Relaxed structures from a DFT study of interstitial Ge at the 90° Shockley partial in Si (Fd-3m)

They can include metastable forms and reference structures, such as a clean host or a free molecule. Learned potentials proposed many of the starting structures, and made any amorphous part.

The defect in the dipole's cell (GeSi576, charge +2), relaxed in r2SCAN:
577
Lattice="18.8433 -18.9121 -0.0004 21.0148 18.9121 -0.0003 0 0 15.3992" pbc="T T T"
Si 16.457 -12.991 0.03
Si 23.09 -12.981 0.04
Si 18.673 -12.202 0.03
Si 25.264 -12.139 0.039
Si 11.926 -9.846 0.022
Si 7.475 -6.652 0.043
Si 9.706 -5.788 0.039
Si 30.697 5.84 0.02
Si 32.937 6.667 0.02
Si 26.249 9.063 0
Si 28.487 9.863 0.026
Si 15.183 12.156 0.043
Si 21.765 12.201 0.024
Si 17.364 12.968 0.023
Si 23.977 12.995 0.037
Si 17.29 15.314 0.044
Si 21.017 -16.149 0.08
Si 16.565 -15.348 0.065
Si 9.698 -3.372 0.06
Si 31.925 -2.885 0.12
Si 5.08 -2.748 0.093
Si 38.064 -0.408 0.104
Si 35.859 0.411 0.071
Si 35.37 2.738 0.054
Si 8.644 2.899 0.125
Si 4.349 3.577 0.091
Si 23.887 15.354 0.07
Si 19.458 16.141 0.064
Si 4.755 -0.392 0.24
Si 2.504 0.406 0.156
Si 9.09 0.621 0.524
Si 32.416 -0.634 0.602
Si 11.357 0.628 1.423
Si 28.807 -0.47 1.749
Si 15.736 -0.399 1.696
Si 24.651 0.406 1.734
Si 19.889 -3.551 1.839
Si 13.147 -3.476 1.822
Si 15.445 -2.745 1.823
Si 22.125 -2.742 1.837
Si 34.605 -0.554 1.796
Si 22.392 -0.391 1.775
Si 17.996 0.391 1.765
Si 18.274 2.74 1.825
Si 24.945 2.752 1.842
Si 11.771 2.91 1.785
Si 20.508 3.546 1.841
Si 27.237 3.501 1.849
Si 13.984 3.596 1.809
Si 15.283 -12.257 1.946
Si 15.27 -9.869 1.92
Si 21.949 -9.84 1.919
Si 28.518 -9.794 1.876
Si 17.508 -9.079 1.913
Si 10.808 -9.026 1.949
Si 24.147 -9.027 1.916
Si 30.734 -6.781 1.878
Si 17.546 -6.709 1.877
Si 24.169 -6.68 1.883
Si 13.083 -5.858 1.875
Si 19.781 -5.913 1.874
Si 26.379 -5.9 1.871
Si 26.448 -3.555 1.85
Si 28.668 -2.825 1.877
Si 34.095 3.437 1.948
Si 14.048 5.935 1.851
Si 20.622 5.905 1.875
Si 27.317 5.877 1.891
Si 16.255 6.696 1.874
Si 22.853 6.699 1.885
Si 9.683 6.802 1.865
Si 16.283 9.039 1.915
Si 22.896 9.061 1.918
Si 11.899 9.813 1.874
Si 18.48 9.84 1.917
Si 25.126 9.849 1.929
Si 17.71 -16.154 1.986
Si 19.906 -15.348 1.999
Si 13.031 -13.062 1.955
Si 19.788 -12.994 1.958
Si 21.987 -12.195 1.959
Si 10.826 -6.621 1.952
Si 32.926 -6.027 1.989
Si 6.321 -5.886 1.974
Si 6.253 -3.514 2.008
Si 35.048 -2.868 1.999
Si 8.472 -2.649 2.021
Si 39.069 0.405 2.044
Si 31.689 2.678 1.998
Si 5.44 2.769 2.026
Si 7.567 3.664 2.037
Si 7.505 5.995 1.969
Si 29.575 6.64 1.953
Si 29.601 9.042 1.952
Si 18.456 12.192 1.952
Si 25.111 12.218 1.958
Si 20.654 12.982 1.956
Si 20.565 15.334 1.982
Si 22.754 16.143 2.003
Si 32.894 -3.706 2.06
Si 1.452 -0.408 2.079
Si 30.981 0.326 2.151
Si 5.812 0.422 2.193
Si 8.091 -0.311 2.384
Si 12.372 -0.306 3.418
Ge 33.158 0.973 3.521
Si 14.664 0.403 3.597
Si 12.027 -2.649 3.739
Si 19.069 -0.406 3.697
Si 25.565 -0.399 3.717
Si 21.321 0.405 3.71
Si 27.773 0.378 3.653
Si 14.989 2.747 3.726
Si 10.771 3.761 3.736
Si 18.621 -9.862 3.842
Si 25.221 -9.824 3.845
Si 14.16 -9.059 3.841
Si 20.84 -9.065 3.838
Si 27.418 -9.05 3.804
Si 14.193 -6.675 3.803
Si 20.868 -6.705 3.804
Si 27.416 -6.73 3.795
Si 29.636 -6.061 3.796
Si 16.447 -5.91 3.796
Si 23.082 -5.9 3.803
Si 29.641 -3.756 3.792
Si 16.546 -3.545 3.754
Si 23.173 -3.546 3.771
Si 18.806 -2.758 3.76
Si 25.389 -2.753 3.767
Si 28.289 2.698 3.816
Si 21.59 2.756 3.764
Si 17.211 3.534 3.754
Si 23.846 3.551 3.773
Si 17.318 5.89 3.794
Si 23.957 5.912 3.807
Si 10.775 6.066 3.778
Si 12.994 6.743 3.779
Si 19.533 6.692 3.804
Si 26.208 6.686 3.822
Si 19.572 9.049 3.839
Si 12.998 9.064 3.802
Si 15.201 9.818 3.849
Si 21.786 9.843 3.848
Si 21.012 -16.156 3.932
Si 16.554 -15.388 3.896
Si 16.427 -13.019 3.876
Si 23.081 -12.993 3.89
Si 18.654 -12.227 3.875
Si 25.254 -12.158 3.888
Si 11.921 -9.855 3.87
Si 7.477 -6.654 3.893
Si 9.707 -5.789 3.89
Si 9.7 -3.373 3.91
Si 5.078 -2.75 3.945
Si 37.972 -0.454 3.929
Si 35.675 0.314 3.935
Si 35.307 2.725 3.907
Si 4.344 3.568 3.94
Si 30.679 5.835 3.91
Si 32.926 6.653 3.889
Si 26.249 9.063 3.851
Si 28.488 9.86 3.879
Si 15.179 12.148 3.906
Si 21.764 12.202 3.881
Si 17.354 12.973 3.886
Si 23.977 12.993 3.889
Si 17.281 15.324 3.942
Si 23.885 15.351 3.924
Si 19.46 16.114 3.92
Si 31.767 -2.886 3.967
Si 2.497 0.401 4.016
Si 8.646 2.899 3.974
Si 30.62 3.432 3.958
Si 4.752 -0.395 4.096
Si 31.111 -0.654 4.399
Si 9.095 0.621 4.373
Si 11.361 0.629 5.272
Si 28.898 -0.641 5.4
Si 15.737 -0.399 5.548
Si 17.998 0.389 5.619
Si 11.771 2.911 5.635
Si 28.516 -9.795 5.726
Si 30.732 -6.789 5.731
Si 17.552 -6.7 5.727
Si 24.145 -6.708 5.733
Si 13.084 -5.86 5.724
Si 19.783 -5.91 5.726
Si 26.349 -5.946 5.718
Si 19.885 -3.551 5.693
Si 26.389 -3.614 5.695
Si 13.148 -3.478 5.672
Si 28.6 -2.938 5.691
Si 15.447 -2.746 5.674
Si 22.116 -2.743 5.696
Si 22.339 -0.39 5.663
Si 24.566 0.423 5.653
Si 18.274 2.738 5.677
Si 24.919 2.763 5.712
Si 20.508 3.545 5.694
Si 27.206 3.524 5.74
Si 13.985 3.596 5.658
Si 14.047 5.935 5.7
Si 20.623 5.903 5.726
Si 16.255 6.694 5.725
Si 22.853 6.698 5.738
Si 9.684 6.801 5.716
Si 11.901 9.807 5.728
Si 17.681 -16.16 5.841
Si 19.884 -15.359 5.842
Si 13.082 -13.017 5.813
Si 19.774 -13.005 5.808
Si 15.31 -12.219 5.801
Si 21.974 -12.208 5.806
Si 21.935 -9.855 5.769
Si 15.288 -9.847 5.768
Si 17.52 -9.064 5.763
Si 10.809 -9.03 5.8
Si 24.131 -9.049 5.765
Si 10.828 -6.624 5.802
Si 32.909 -5.978 5.818
Si 6.323 -5.887 5.824
Si 34.166 3.523 5.85
Si 27.307 5.893 5.759
Si 7.506 5.994 5.819
Si 29.568 6.649 5.828
Si 16.282 9.036 5.768
Si 29.599 9.048 5.812
Si 22.897 9.06 5.769
Si 18.478 9.84 5.768
Si 25.126 9.849 5.781
Si 18.451 12.193 5.807
Si 25.113 12.217 5.809
Si 20.648 12.988 5.81
Si 32.847 -3.64 5.887
Si 6.256 -3.516 5.856
Si 34.989 -2.785 5.853
Si 8.474 -2.65 5.87
Si 1.398 -0.412 5.91
Si 34.58 -0.441 5.945
Si 38.98 0.393 5.89
Si 31.934 2.672 5.866
Si 5.441 2.768 5.875
Si 7.568 3.663 5.886
Si 20.558 15.343 5.854
Si 22.749 16.145 5.853
Si 5.822 0.424 6.039
Si 8.097 -0.312 6.232
Si 32.263 0.313 6.211
Si 12.373 -0.306 7.269
Si 27.986 0.322 7.385
Si 14.664 0.404 7.449
Si 25.702 -0.403 7.508
Si 27.418 -6.733 7.646
Si 29.638 -6.057 7.647
Si 16.449 -5.909 7.648
Si 29.64 -3.753 7.63
Si 16.545 -3.546 7.608
Si 23.184 -3.539 7.624
Si 18.804 -2.758 7.616
Si 25.403 -2.749 7.614
Si 12.027 -2.649 7.588
Si 19.052 -0.405 7.565
Si 21.294 0.409 7.59
Si 14.988 2.749 7.577
Si 28.362 2.665 7.624
Si 21.581 2.758 7.624
Si 17.211 3.532 7.605
Si 23.836 3.558 7.641
Si 10.77 3.761 7.586
Si 17.318 5.886 7.644
Si 10.775 6.066 7.629
Si 12.994 6.741 7.631
Si 16.452 -12.993 7.73
Si 23.078 -12.994 7.737
Si 18.668 -12.207 7.728
Si 25.252 -12.159 7.737
Si 11.925 -9.852 7.722
Si 18.633 -9.847 7.693
Si 25.22 -9.826 7.695
Si 14.166 -9.056 7.691
Si 20.848 -9.055 7.69
Si 27.418 -9.052 7.655
Si 7.477 -6.651 7.746
Si 14.195 -6.674 7.654
Si 20.876 -6.697 7.657
Si 23.089 -5.894 7.655
Si 9.708 -5.789 7.739
Si 30.708 5.795 7.745
Si 23.953 5.918 7.666
Si 19.531 6.691 7.654
Si 26.203 6.695 7.685
Si 32.939 6.66 7.738
Si 19.572 9.048 7.687
Si 12.998 9.061 7.655
Si 26.248 9.07 7.708
Si 15.195 9.835 7.689
Si 21.786 9.843 7.696
Si 28.488 9.865 7.735
Si 15.167 12.171 7.736
Si 21.765 12.202 7.728
Si 17.344 12.993 7.729
Si 23.976 12.996 7.736
Si 21.005 -16.155 7.776
Si 16.554 -15.353 7.762
Si 9.701 -3.373 7.759
Si 31.77 -2.887 7.836
Si 5.081 -2.748 7.79
Si 37.932 -0.407 7.827
Si 2.486 0.401 7.838
Si 35.355 2.761 7.776
Si 8.645 2.899 7.825
Si 30.698 3.374 7.778
Si 4.338 3.567 7.786
Si 17.251 15.346 7.776
Si 23.889 15.355 7.771
Si 19.428 16.151 7.772
Si 4.745 -0.394 7.926
Si 35.669 0.406 7.85
Si 9.097 0.622 8.222
Si 31.302 -0.619 8.275
Si 11.36 0.629 9.123
Si 29.049 -0.617 9.209
Si 15.731 -0.399 9.404
Si 26.426 -3.589 9.541
Si 13.147 -3.477 9.523
Si 19.894 -3.545 9.545
Si 28.642 -2.902 9.533
Si 15.445 -2.746 9.526
Si 22.129 -2.739 9.547
Si 22.401 -0.39 9.494
Si 17.988 0.391 9.481
Si 24.662 0.405 9.461
Si 18.268 2.739 9.53
Si 24.956 2.752 9.548
Si 11.77 2.913 9.486
Si 20.5 3.548 9.548
Si 13.983 3.599 9.51
Si 15.294 -9.84 9.62
Si 21.946 -9.844 9.62
Si 28.517 -9.795 9.578
Si 17.525 -9.057 9.614
Si 10.812 -9.027 9.65
Si 24.141 -9.037 9.616
Si 30.737 -6.785 9.582
Si 17.557 -6.695 9.578
Si 24.161 -6.694 9.583
Si 13.085 -5.858 9.575
Si 19.79 -5.904 9.578
Si 26.367 -5.926 9.568
Si 27.255 3.494 9.558
Si 14.045 5.939 9.554
Si 20.619 5.906 9.578
Si 27.327 5.871 9.594
Si 16.253 6.699 9.57
Si 22.848 6.703 9.59
Si 9.682 6.801 9.566
Si 16.281 9.042 9.606
Si 22.895 9.064 9.62
Si 11.901 9.811 9.58
Si 18.478 9.844 9.612
Si 25.123 9.856 9.632
Si 18.453 12.197 9.642
Si 17.705 -16.142 9.689
Si 19.899 -15.347 9.695
Si 13.09 -13.014 9.663
Si 19.789 -12.992 9.658
Si 15.318 -12.21 9.651
Si 21.986 -12.197 9.657
Si 10.828 -6.622 9.652
Si 32.919 -5.985 9.671
Si 6.321 -5.881 9.672
Si 32.867 -3.652 9.741
Si 6.255 -3.51 9.705
Si 35 -2.769 9.708
Si 8.474 -2.648 9.719
Si 39.057 0.413 9.719
Si 31.96 2.651 9.724
Si 5.436 2.769 9.723
Si 34.177 3.528 9.691
Si 7.564 3.663 9.735
Si 7.504 5.995 9.669
Si 29.588 6.628 9.661
Si 29.608 9.035 9.655
Si 25.111 12.223 9.659
Si 20.649 12.994 9.652
Si 20.558 15.348 9.683
Si 22.75 16.148 9.696
Si 1.439 -0.403 9.755
Si 34.629 -0.422 9.814
Si 5.811 0.423 9.879
Si 8.09 -0.31 10.076
Si 32.357 0.319 10.113
Si 12.367 -0.306 11.12
Si 28.068 0.324 11.215
Si 14.656 0.404 11.3
Si 12.025 -2.649 11.439
Si 19.078 -0.404 11.407
Si 25.768 -0.395 11.352
Si 21.335 0.405 11.423
Si 14.986 2.748 11.427
Si 10.768 3.763 11.436
Si 18.642 -9.838 11.543
Si 25.227 -9.819 11.546
Si 14.169 -9.049 11.541
Si 20.857 -9.046 11.541
Si 27.424 -9.042 11.506
Si 14.197 -6.669 11.505
Si 20.887 -6.688 11.507
Si 27.43 -6.721 11.496
Si 29.65 -6.04 11.499
Si 16.451 -5.904 11.498
Si 23.103 -5.884 11.505
Si 29.662 -3.735 11.48
Si 16.548 -3.542 11.457
Si 23.207 -3.528 11.473
Si 18.81 -2.754 11.465
Si 25.432 -2.736 11.461
Si 28.394 2.669 11.468
Si 21.593 2.757 11.465
Si 17.206 3.537 11.455
Si 23.85 3.55 11.471
Si 17.315 5.893 11.493
Si 23.959 5.912 11.507
Si 10.774 6.069 11.481
Si 19.529 6.694 11.503
Si 26.209 6.687 11.516
Si 12.991 6.75 11.485
Si 12.996 9.074 11.511
Si 19.571 9.05 11.533
Si 26.25 9.065 11.549
Si 15.202 9.823 11.537
Si 21.784 9.847 11.545
Si 21.012 -16.15 11.629
Si 16.572 -15.339 11.609
Si 16.466 -12.982 11.578
Si 23.084 -12.988 11.59
Si 18.679 -12.197 11.577
Si 25.256 -12.153 11.589
Si 11.93 -9.846 11.572
Si 7.476 -6.65 11.59
Si 9.707 -5.788 11.588
Si 9.699 -3.372 11.61
Si 5.079 -2.746 11.64
Si 38.03 -0.399 11.647
Si 35.81 0.424 11.628
Si 35.381 2.766 11.609
Si 30.731 3.381 11.614
Si 4.344 3.572 11.639
Si 30.719 5.8 11.595
Si 32.949 6.668 11.584
Si 28.488 9.865 11.572
Si 15.186 12.153 11.577
Si 21.763 12.206 11.574
Si 17.36 12.983 11.572
Si 23.975 12.999 11.586
Si 17.284 15.332 11.603
Si 23.886 15.357 11.618
Si 19.453 16.151 11.61
Si 31.801 -2.892 11.692
Si 2.506 0.407 11.692
Si 8.642 2.901 11.674
Si 4.756 -0.39 11.781
Si 9.087 0.623 12.071
Si 31.398 -0.62 12.162
Si 11.353 0.629 12.972
Si 29.128 -0.592 13.067
Si 15.734 -0.399 13.247
Si 22.425 -0.388 13.342
Si 17.994 0.392 13.317
Si 24.698 0.405 13.302
Si 11.768 2.91 13.335
Si 28.522 -9.783 13.43
Si 30.743 -6.751 13.444
Si 17.561 -6.69 13.427
Si 24.174 -6.684 13.435
Si 13.084 -5.858 13.425
Si 19.794 -5.9 13.426
Si 26.382 -5.91 13.419
Si 26.453 -3.572 13.394
Si 13.147 -3.477 13.373
Si 19.901 -3.542 13.393
Si 28.67 -2.864 13.38
Si 15.445 -2.745 13.374
Si 22.139 -2.735 13.393
Si 18.273 2.741 13.375
Si 24.954 2.754 13.389
Si 20.508 3.548 13.391
Si 27.242 3.503 13.38
Si 13.981 3.596 13.359
Si 14.046 5.935 13.401
Si 20.622 5.906 13.424
Si 27.321 5.878 13.435
Si 16.252 6.698 13.423
Si 22.853 6.699 13.434
Si 9.685 6.81 13.418
Si 11.901 9.836 13.438
Si 17.705 -16.143 13.54
Si 19.9 -15.344 13.549
Si 13.105 -13.002 13.508
Si 19.79 -12.99 13.509
Si 15.329 -12.201 13.499
Si 21.988 -12.193 13.509
Si 15.298 -9.833 13.47
Si 21.951 -9.839 13.471
Si 17.53 -9.052 13.463
Si 10.811 -9.024 13.497
Si 24.148 -9.028 13.467
Si 10.827 -6.62 13.502
Si 32.946 -6.008 13.512
Si 6.321 -5.885 13.521
Si 35.047 -2.778 13.528
Si 34.205 3.544 13.528
Si 7.508 6.001 13.52
Si 29.575 6.652 13.487
Si 16.282 9.041 13.46
Si 22.896 9.061 13.465
Si 29.602 9.05 13.497
Si 18.481 9.838 13.462
Si 25.126 9.85 13.477
Si 18.458 12.188 13.491
Si 25.111 12.219 13.506
Si 20.653 12.991 13.503
Si 20.563 15.346 13.531
Si 22.754 16.149 13.549
Si 32.925 -3.685 13.567
Si 6.253 -3.513 13.555
Si 8.472 -2.648 13.569
Si 1.458 -0.4 13.611
Si 34.827 -0.409 13.556
Si 39.084 0.416 13.572
Si 32 2.671 13.564
Si 5.441 2.772 13.575
Si 7.568 3.668 13.587
Si 5.813 0.425 13.738
Si 8.09 -0.311 13.93
Si 32.624 0.373 13.867
Si 12.368 -0.305 14.967
Si 28.114 0.343 15.072
Si 14.66 0.404 15.146
Si 19.07 -0.404 15.247
Si 25.789 -0.397 15.209
Si 27.461 -6.677 15.35
Si 16.449 -5.908 15.346
Si 16.547 -3.544 15.305
Si 23.207 -3.527 15.321
Si 18.807 -2.755 15.309
Si 25.436 -2.735 15.31
Si 12.024 -2.648 15.288
Si 21.323 0.406 15.255
Si 14.988 2.748 15.275
Si 28.354 2.694 15.301
Si 21.593 2.757 15.312
Si 17.21 3.535 15.303
Si 23.851 3.55 15.318
Si 10.77 3.76 15.286
Si 17.317 5.891 15.342
Si 10.776 6.065 15.329
Si 12.994 6.743 15.33
Si 18.637 -9.843 15.393
Si 25.241 -9.8 15.396
Si 14.165 -9.054 15.39
Si 20.853 -9.048 15.39
Si 27.441 -9.01 15.357
Si 14.196 -6.672 15.355
Si 20.885 -6.69 15.355
Si 23.101 -5.883 15.353
Si 29.68 -5.942 15.361
Si 29.712 -3.597 15.353
Si 30.656 3.44 15.372
Si 23.958 5.912 15.355
Si 19.532 6.693 15.353
Si 26.209 6.684 15.366
Si 19.572 9.05 15.386
Si 13 9.064 15.353
Si 15.202 9.824 15.393
Si 21.787 9.843 15.394
